Calculated properties

Within r2SCAN+rVV10, one Cu atom on suspended graphene with a V2 defect whose 4 dangling-bond atoms are exchanged alternately for N and O (TS for passing through the sheet) is found to have a magnitude of z relative to the sheet midplane of 0.00 angstrom, an electrons lost by Cu according to Bader charge analysis of 0.79 e, a Hirshfeld-partitioned spin magnetization on Cu of 0.00 Bohr magnetons, a total spin moment M_tot of 0 Bohr magnetons, a shortest Cu-N distance of 1.88 angstrom and a shortest Cu-O distance of 2.05 angstrom.
Al on Hf's site in HfO2 in P42/nmc (with the pure elements as reservoirs) was studied in r2SCAN with HSE06 band edges (remark: not checked against measurements), where its defect formation energy with EF halfway between the VBM and CBM equals 2.67 eV and its lowest-formation-energy charge state at midgap equals -1 e.
Within r2SCAN + transition-state theory with r2SCAN vibrations, Al–vacancy pair on the Sc sublattice in ScAl in Pm-3m, #221 (remark: this method missed its lab check on diffusion in compounds) is found to have a log10 Dd (Dd in cm²/s, diffusivity of the defect itself, T = 300 °C) of -15.7.
Within r2SCAN-D4//ωB97X-D3(BJ), the gas-phase ion-pair formation e⁻ + Ga(NHMe) → Ga⁺ + NHMe⁻ + e⁻ (remark: not checked against measurements) is found to have a 0 K thermochemical threshold energy of 9.12 eV.
Within HSE, the Ge(Mo) defect in rhombohedral MoS2 is found to have a highest stable defect charge state of 0.00 e and a lowest value of q among the stable charge states of -2 e.
Within PBE0-D3(BJ)//ωB97X-D3(BJ), the reactant complex of the gas-phase oxidative addition MoCp2 + SiH2Cl2 → Mo(SiH2Cl)Cp2Cl (triplet multiplicity) (remark: not checked against measurements) is found to have a 298 K enthalpy referenced to the isolated reactants of -17.0 kJ mol⁻¹.
the gas-phase dissociation EtSH⁻ (in loosely held pieces) → CH3CHSH⁻ + H (parent molecule: ethanethiol) was studied in ωB97M-V//ωB97X-D3(BJ) (remark: not checked against measurements; the ion is at best metastable), where its fragmentation energy at 0 K equals 2.77 eV.
antiparallel bilayer HfSe2 with AbC AcB stacking (εxx = εyy = +2%, atomic planes listed from the bottom, A/B/C for anions and a/b/c for cations) was studied in DFT-LDA (remark: not checked against measurements), where its perpendicular distance between facing atomic planes of neighbouring layers equals 2.986 angstrom, its electrostatic potential of the top vacuum region relative to the bottom one equals 88.6 mV, its interlayer shear mode (SM) frequency for rigid layers equals 11.7 cm-1, its rigid-layer breathing mode frequency equals 28.3 cm-1 and its difference in mean electrostatic potential at the atomic sites (upper layer minus lower) equals 72.9 mV.
Within transition-state theory with Eckart tunneling on ωB97M-V//ωB97X-D3(BJ), the gas-phase protolysis Co(tmeda)Cl2 + HI → Co(tmeda)ClI + HCl (tmeda: tetramethylethylenediamine) (remark: this method missed its lab check on rates) is found to have a log10 P_rxn (per collision, T = 100 °C, high-pressure limit) of -5.6, a log10 P_rxn (per collision, T = 200 °C, high-pressure limit) of -5.4, a log10 P_rxn (per collision, T = 300 °C, high-pressure limit) of -5.2 and a log10 P_rxn (per collision, T = 400 °C, high-pressure limit) of -5.1.
Cr on Ga's site in β-Ga2O3 in C2/m (octahedral Ga site, neutral, 3 unpaired electrons) was studied in GGA-PBEsol, where its smallest eigenvalue of the on-site force-constant matrix of Cr equals 19.6 eV/Å², its on-site IFC of Cr (intermediate axis) equals 24.3 eV/Å² and its largest eigenvalue of the on-site force-constant matrix of Cr equals 25.0 eV/Å².
Tetrakis(dimethylamido)molybdenum adsorbed on a full inhibitor layer of acetylacetone (enol) (bound by Hacac → C5H7O2* + ½ H2; 2.7 per nm²), less one molecule per cell, on clean W(110) (simulation cell cross-section 1.48 nm²) was studied in r2SCAN+rVV10 (remark: it binds more strongly between the inhibitors), where its d_min(H_molecule–W_surface) equals 2.34 angstrom, its height of the precursor Mo atom above the topmost heavy atom of the undisturbed layer equals 2.5 angstrom and its total Bader charge of the adsorbed molecule equals 0.27 e.
CaAg2Ge2 in I4/mmm, #139 was studied in GGA-PBEsol (remark: not checked against measurements), where its electron-phonon coupling parameter equals 0.285, its transport electron-phonon coupling constant λtr along a equals 0.287, its c-axis transport electron–phonon coupling constant equals 0.268 and its logarithmically averaged phonon energy ħω_log equals 12.6 meV.
Within r2SCAN+rVV10, the reaction C5H13O2Si* + H2 → C5H14O2Si + H* at a full inhibitor layer of trimethoxy(propyl)silane (bound by Si(nPr)(OMe)3 + H* → SiC5H13O2* + CH4O; 2.8 per nm²) on a-SiO2 with an OH site density of 4.1 sites/nm² (simulation cell cross-section 1.45 nm²) (remark: this method missed its lab check on layers' densities and losses; one patch of a glass that a learned potential made; the slab has a lower form) is found to have a TS energy relative to separated reactants of 2.55 eV, a max ΔE‡ from a minimum on the path of 2.54 eV, an energy of the adsorbed products relative to the separated reactants of 1.55 eV, a ΔEr for non-interacting reactants going to non-interacting products of 2.10 eV and a gaseous product desorption energy of 0.54 eV.
Within ωB97M-V//ωB97X-D3(BJ), the gas-phase EI fragmentation MoFCl4 + e⁻ → [MoFCl3]⁺ + Cl + 2e⁻ (remark: not checked against measurements) is found to have a 0 K thermochemical threshold energy of 11.04 eV.
the reaction MoCp(CO)2* → MoCp(CO)* + CO* on Mo(111) was studied in optB88-vdW//rev-vdW-DF2 (remark: this method puts whole depositions too far uphill), where its reaction energy at infinite separation of the adsorbed species equals -0.15 eV.
Within r²SCAN, the polar Pca2₁ phase of Hf0.5Zr0.5O2 with 6.25 cat.% Gd and compensating vacancies on 1.56% of O sites ((001) film, 0% biaxial strain, Hf15Zr15Gd2O63 SQS cell, single domain, axis 1 = long axis, axis 3 ∥ P (fluorite reference)) (remark: not checked against measurements) is found to have a piezoelectric stress constant e33 of -1.33 C/m², a piezoelectric stress constant e31 of -1.61 C/m², a piezoelectric stress constant e32 of -1.60 C/m², a piezoelectric stress constant e15 of -0.26 C/m² and a piezoelectric stress constant e24 of 0.64 C/m².
Within PBE0-D3(BJ)//ωB97X-D3(BJ), the gas-phase dissociative ionization e⁻ + GeMe3(StBu) → GeMe2(StBu)⁺ + CH3 + 2 e⁻ (remark: not checked against measurements) is found to have a 0 K thermochemical threshold energy of 9.16 eV.
Within B3LYP-D4/C-PCM, the third transition state in the aqueous cleavage of the Si-N bond of Si(NH2)3-NHSi(CH3)3 (a cluster model of SiCN) by F⁻ (3 further explicit waters, etchant at 1 mol/L, associative path; at this point: Si-N breaks) is found to have a silicon–nitrogen separation along the bond to the leaving group of 2.573 angstrom and a magnitude of the unstable-mode frequency of 73 cm-1.
Within r2SCAN-D4//ωB97X-D3(BJ), the gas-phase dissociative electron attachment e⁻ + Te(NH2)(NEtMe) → Te(NH2)⁻ + NEtMe (remark: not checked against measurements) is found to have a 0 K thermochemical threshold energy of 0.09 eV.
The V(Ga) defect in zincblende GaP in F-43m, #216 (0 charge state, S = 3/2, nearly tetrahedral (Td) symmetry) was studied in r2SCAN on HSE06 geometries, where its total net spin on gallium atoms equals 0.23 electrons and its total net spin on phosphorus atoms equals 2.77 electrons.
Within r²SCAN, a Ga atom (bonded to 4 O at 1.81 to 1.85 Å) in reduced-density amorphous InGaZnO4 (ρ = 5.24 g cm⁻³) (pristine, quenched model 1) (remark: such values missed their lab check; a learned potential made the glass) is found to have a ⁷¹Ga QCC (C_Q) of 13.3 MHz and an EFG asymmetry parameter η of 0.39.
Within r2SCAN+rVV10//rev-vdW-DF2, the decomposition Ti(C2H5)Br3* → Ti(C2H4)Br3* + H* over Al-terminated γ-TiAl(110) (remark: this method puts whole depositions too far uphill; the slab's lower magnetic state isn't used) is found to have a reaction energy at infinite separation of the adsorbed species of 0.07 eV.
The recoil ejection of Au from the surface of bare Au(111) (kick along the outward normal to the Au atom, which has 9 Au-Au bonds to the surface and is outermost, 0.87 nm² cell at 0 K) was studied in PBEsol on r2SCAN geometries (remark: the same calculation in r2SCAN missed its lab check on differences between elements' cohesive energies), where its energy required to fully detach neutral Au without re-optimisation of any atomic positions equals 4.60 eV.
Within a collision-limit estimate on CCSD(T)//PBE0-D3(BJ), the gas-phase reaction P(NEtMe)3 → P(NEtMe)2 + NEtMe (remark: not checked against measurements) is found to have an upper bound on log10(k∞/s⁻¹) at 200 °C of -10.8, an upper bound on log10(k∞/s⁻¹) at 300 °C of -5.3 and an upper bound on log10(k∞/s⁻¹) at 400 °C of -1.4.